Computed values

HfNbMo2C4 in Pmm2 was studied in PET-OMAD-S (machine-learned potential), where its lowest optical phonon at the zone centre (negative if imaginary) equals -129.3 cm⁻¹.
Ta2SiP3 in P-4m2, tetragonal was studied in TM (remark: doubtful: it includes the strain energy of another functional's geometry), where its formation energy equals -0.69 eV per atom.
Within DFT (r2SCAN), cristobalite-type germanium dioxide in P41212, tetragonal (uniaxial strain ε = +0.75% along [100]) (remark: without LO-TO splitting) is found to have a highest zone-center phonon of 950 cm⁻¹. In experiments on unstrained GeO2 (rutile, P42/mnm), the highest zone-centre phonon is 870 cm⁻¹ (single crystal, B2g, Raman).
Within PET-OMAD-S (machine-learned potential), In3Ga2As5 in Imm2, orthorhombic is found to have a formation energy of -0.23 eV per atom.
ZrTiHfN3 in Imm2, orthorhombic was studied in DFT-PBEsol, where its formation energy equals -1.88 eV per atom.
Within DFT (r2SCAN), ScAlTa2O8 in Cmmm, orthorhombic is found to have a volume of 11.1 Å³ per atom.
Within vdW-DF3-opt1, Ag2HgPbSe2Te2 in Fmm2, orthorhombic is found to have a volume of 31.3 Å³ per atom.
CaNbNO2 in P4mm, tetragonal was studied in DFT (LDA), where its formation energy equals -2.59 eV per atom.
Ag2HgSiSeTe3 in Cm, monoclinic was studied in hybrid DFT (HSE06), where its calculated smallest direct gap equals 0.863 eV.
Within MS1, Ba3Ga2O6 in I4/mmm, tetragonal is found to have a volume of 15.6 Å³ per atom.
Within MACE-MPA-0 (machine-learned potential), FeAuF6 in R-3 is found to have a volume of 15.3 Å³ per atom.
BaCaAg2As2 in P-3m1, trigonal ((11-20) in-plane biaxial strain of +2%) was studied in DFT-PBEsol, where its energy relative to the unstrained cell equals 5.693 meV/atom and its mean in-plane stress, positive in tension equals 1.920 GPa.